Simulation summary

At the GLLB-SC level, α-GaPO4 in P3121 (+3.6% biaxial strain in the (0001) plane) shows a m_e* of 0.54 m_0.